At the LDA + Landauer transport level, Co at the Σ5 (210)[001] symmetric tilt grain boundary in fcc Cu (substituting for Cu, 7.0 solute atoms per nm²) (remark: the same calculation in r2SCAN missed its lab check on pure metals' clean boundaries; the solute hardly binds there; the solute's site lies off the boundary plane; the functionals differ widely on the added resistance; what a magnetic solute adds depends strongly on the functional) shows a specific resistance added to the clean boundary's of 0.422 fΩ m², a specific resistance of 0.560 fΩ m², a mean electron reflection probability of 39.4 % and a Landauer conductance per area of 0.7037 ×10¹⁵ S/m².
According to r2SCAN-D4//ωB97X-D3(BJ), the gas-phase dissociative electron attachment e⁻ + MoEtCl4 → MoCl4⁻ + C2H5 (remark: not checked against measurements) has a thermochemical threshold energy at 0 K of -1.63 eV.
According to PBEsol on HSE06 geometries, the Y(Hf)-Vac(O) complex in monoclinic HfO2 (charge 0, spin 1/2, on the O site with 3 Hf at a mean 2.08 Å, about C1 symmetry, nucleus: Hf with 7 O at 2.04 to 2.25 Å, 3.38 Å from the atom with the most spin) has a net spin on the atom (in its Voronoi cell) of 0.006 electrons.
According to LAK on r2SCAN geometries, an O atom (bonded to 2 In and 1 Ga at 1.83 to 2.09 Å) in amorphous In-Ga mixed oxide with a molar In-to-Ga ratio of 3:1 (quenched sample no. 1, free of defects) (remark: such values missed their lab check; a learned potential made the glass) has a quadrupole coupling C_Q of ¹⁷O of 4.97 MHz.
At the optB88-vdW//rev-vdW-DF2 level, the reaction H2O* + O* → 2 OH* on Mo/N-terminated β-Mo2N(001) (remark: the same calculation in rev-vdW-DF2 missed its lab check; no saddle, as the path falls straight to the products; the top lies below the separated reactants or products) shows an energy of the proposed path's top above the separately adsorbed reactants of -0.32 eV.
At the optB88-vdW//rev-vdW-DF2 level, the surface reaction CH(ad) → C(ad) + H(ad) on Mo(110) with coadsorbed oxygen at 10.7 atoms/nm² (lateral cell area: 1.12 nm²) (remark: the same calculation in rev-vdW-DF2 missed its lab check on clean surfaces' barriers; the layer has a lower arrangement that the search missed; the layer rearranges into a higher form than its reference, and a lower one may exist) shows an activation barrier from the adsorbed reactant of 1.09 eV and an energy of the transition state less that on the clean surface, both relative to the gas of 0.40 eV.
At the HISS level, Pt(Si) in Si (total magnetization (μB): 0 for q = +2, 1 for q = +1) (remark: such barriers missed their lab check, and real ones can be far lower) shows a Marcus capture barrier (electron capture at charge +2) of 2.25 eV, a classical capture barrier from the configuration-coordinate curves (hole capture at charge +1) of 0.01 eV and a Marcus capture barrier (hole capture at charge +1) of 0.01 eV.
At the HSE06 ΔSCF on r2SCAN geometries level, an In atom (neighbours O at 2.08, 2.09, 2.21 and 2.31 Å; H at 1.80 Å; nearest metal Zn at 3.15 Å; 1.8 Å from the defect) at an O vacancy holding one H (charge +1; as H on metal; the missing O was bonded to 2 In and 2 Zn; nearest metals In at 2.2 Å, Zn at 2.3 Å, Zn at 3.2 Å, In at 3.3 Å and Ga at 3.5 Å) in amorphous InGaZnO4 with a low mass density of 5.24 g cm⁻³ (remark: not checked against measurements; a learned potential made the glass; includes a lasting rearrangement of the glass; without the cell's charged background, about 0.2 eV higher per unit of positive charge) shows a core-level In 3d binding-energy shift (relative to its element's mean in the defect-free film) of 0.03 eV.
At the HSE06 level, Co(Al) in AlN (charge state 0, 4 unpaired spins) shows a distance from Co to N (the nearest N) of 1.92 Å, a stretching force constant between Co and N (the nearest N) of 7.7 eV/Å², a distance from Co to N (the 2nd to 3rd nearest N) of 1.94 Å, a stretching force constant between Co and N (the 2nd to 3rd nearest N) of 7.0 eV/Å², a distance from Co to N (the 4th nearest N) of 1.96 Å and a stretching force constant between Co and N (the 4th nearest N) of 5.9 eV/Å².
According to ωB97M-V/SMD//B3LYP-D4, the second transition state of Si-N bond rupture in the wet etching of SiBN by aqueous HF2⁻ (cluster model Si(NH2)3-NHBH2) (3 further explicit waters, etchant at 1 mol/L, associative path; at this point: H transfer) has a Si-N Wiberg bond order (bond to the leaving group) of 0.56, an intrinsic atomic orbital charge on the central Si of 1.74 e and an intrinsic atomic orbital charge on the leaving N of -0.91 e.
At the B2GP-PLYP-D3(BJ)//ωB97X-D3(BJ) level, the gas-phase DEA reaction Si2Br6 + e⁻ → SiBr3SiBr2 + Br⁻ (parent molecule: hexabromodisilane) (remark: not checked against measurements) shows a thermochemical threshold energy at 0 K of 0.51 eV.
At the a collision-limit estimate on ωB97M(2)//PBE0-D3(BJ) level, the gas-phase reaction GaMe2(acac) → GaMe(acac) + Me (acac: acetylacetonato) (remark: not checked against measurements) shows a log10 of an upper bound on the high-pressure rate constant in s⁻¹ (200 °C) of -18.3, a log10 of an upper bound on the high-pressure rate constant in s⁻¹ (300 °C) of -11.9 and a log10 of an upper bound on the high-pressure rate constant in s⁻¹ (400 °C) of -7.3.
At the r2SCAN level, a Ga atom (with a share of the trapped electrons; neighbours O at 1.92, 1.98, 2.00 and 2.05 Å; nearest metal Ga at 2.63 Å; 1.58 Å from the defect) at an O vacancy (charge 0; the missing O was bonded to 3 Ga; nearest metals Ga at 1.5 Å, Ga at 1.6 Å, Ga at 2.5 Å, Ga at 3.3 Å and Ga at 3.3 Å) in amorphous Ga2O3 (remark: not checked against measurements; a learned potential made the glass; with the core hole its sign may differ) shows an initial-state Ga 1s binding-energy shift (relative to its element's mean in the defect-free film) of -0.01 eV and an initial-state Ga 1s binding-energy shift (relative to the same atom without the defect) of 0.21 eV.
According to LDA, bilayer GaS (parallel orientation) at sliding coordinate 0.5 (0 = AbbA BccB, 1 = AbbA CaaC) (site order bottom to top, uppercase = anion, symmetric double-gate doping, Tel = 300 K, fixed ions) (remark: not checked against measurements) has an electronic free energy relative to AbbA BccB stacking with 3×10¹³ holes per cm² of 13.99 meV per unit cell, an electronic free energy relative to AbbA BccB stacking with 1×10¹³ holes per cm² of 13.60 meV per unit cell, an electronic free energy relative to AbbA BccB stacking with 0.3×10¹³ holes per cm² of 13.40 meV per unit cell, an electronic free energy relative to AbbA BccB stacking with no carriers of 13.30 meV per unit cell, an electronic free energy relative to AbbA BccB stacking with 0.3×10¹³ electrons per cm² of 13.33 meV per unit cell and an electronic free energy relative to AbbA BccB stacking with 1×10¹³ electrons per cm² of 13.38 meV per unit cell.
At the r2SCAN+rVV10//rev-vdW-DF2 level, the reaction Cu(Me-amd)* → Cu(CH3NC(CH3)NCH2)* + H* on Al-terminated θ-CuAl2(001) (Me-amd: N,N'-dimethylacetamidinate) (remark: this method puts whole depositions too far uphill) shows a reaction energy (each species adsorbed separately) of 0.27 eV.
At the r2SCAN + Kubo-Greenwood on PBEsol geometries level, Zr4Al3 in the amorphous state (melt-quenched, frozen ions) (remark: this method missed its lab check on glasses; a learned potential made the glass) shows a residual resistivity of 190 μΩ cm.
According to r2SCAN+rVV10, the 180° domain wall on (10-10) in R3c LiTaO3 (X-wall, c-plane equibiaxial strain of -1%) (remark: not checked against measurements; the cell's two walls differ) has a wall energy of 101.8 mJ/m², a barrier for the whole wall to move one step of 19.0 mJ/m² and a field that removes the barrier for the whole wall to move at 0 K of 3.8 MV/cm.
At the PBEsol + Landauer transport level, Sc substituting for Al at the Σ3 (112)[1-10] symmetric tilt grain boundary in L12 Al3Sc (0.61 solute atoms per nm²) (remark: the same calculation in r2SCAN missed its lab check on pure metals' clean boundaries; may not be converged) shows a specific resistance added to the clean boundary's of 0.010 fΩ m², a specific resistance of 1.75 fΩ m², a mean electron reflection probability of 49.6 % and a Landauer conductance per area of 0.2843 ×10¹⁵ S/m².
At the PBE0-D3(BJ)//ωB97X-D3(BJ) level, the polar dissociation of an isolated VCl3I molecule to VCl2I⁺ and Cl⁻ by electron impact (remark: not checked against measurements) shows a thermochemical threshold energy at 0 K of 8.52 eV.
According to ωB97M-V//ωB97X-D3(BJ), the gas-phase dissociative electron attachment e⁻ + Sb(OMe)3 → Sb(OMe)2 + OCH3⁻ (remark: not checked against measurements) has a thermochemical threshold energy at 0 K of 1.72 eV.
According to binary-encounter-Bethe (BEB) theory on Hartree-Fock orbitals with an ωB97M-V threshold, gaseous CoH(CO)4 (name: tetracarbonylhydridocobalt) (remark: not checked against measurements; its ionization threshold is unsure; Hartree-Fock's electronic state may differ from DFT's) has a total electron-impact ionization cross section at 10 eV of 0.183 Å², a total electron-impact ionization cross section at 12 eV of 0.491 Å², a total electron-impact ionization cross section at 15 eV of 1.09 Å², a total electron-impact ionization cross section at 20 eV of 2.58 Å², a total electron-impact ionization cross section at 30 eV of 6.64 Å² and a total electron-impact ionization cross section at 50 eV of 11.0 Å².
According to r2SCAN + T-matrix and Boltzmann transport, Sn on Ga's site in zinc-blende GaP in F-43m (charge +1, no free-carrier scattering, 1e20 defects/cm³) (remark: this method missed its lab check on dopants that give free carriers; the defect's scattering is probably a little low) has a mean phonon-defect scattering rate from the force-constant change alone (0.5 THz) of 0.00049 ns⁻¹, a mean phonon-defect scattering rate from the force-constant change alone (1 THz) of 0.010 ns⁻¹, a mean phonon-defect scattering rate from the force-constant change alone (1.5 THz) of 0.071 ns⁻¹, a mean phonon-defect scattering rate from the force-constant change alone (2 THz) of 0.32 ns⁻¹ and a mean phonon-defect scattering rate from the force-constant change alone (3 THz) of 7.6 ns⁻¹.
According to transition-state theory on r2SCAN on r2SCAN+rVV10 geometries, one Kr atom in phosphosilicate glass with one P to eight Si (modelled as Si32P4O74) (remark: not checked against measurements; the glass is a bond-switching model; uncertain by an order of magnitude or more; a real film may be far more permeable; in some cells the gas only turns or shifts at the saddle, or counted from a lower form of the glass) has a log10 of the permeability in mol/(m s Pa) (dilute gas, 25 °C, median over 5 cells) of -45.4, a log10 of the permeability in mol/(m s Pa) (dilute gas, 200 °C, median over 5 cells) of -33.9, a log10 of the permeability in mol/(m s Pa) (dilute gas, 400 °C, median over 5 cells) of -28.1 and a log10 of the permeability in mol/(m s Pa) (dilute gas, 900 °C, median over 5 cells) of -22.2.
According to ωB97M-V//PBE0-D3(BJ), the gas-phase reaction BMe2(Me-amd) → BMe2 + Me-amd (Me-amd: N,N'-dimethylacetamidinato) (remark: not checked against measurements) has a bond dissociation enthalpy at 298 K of 501.6 kJ/mol, a Gibbs energy of reaction at 298 K and 1 bar of 442 kJ/mol, a Gibbs energy of reaction at 500 K and 1 bar of 401 kJ/mol and a Gibbs energy of reaction at 700 K and 1 bar of 360 kJ/mol.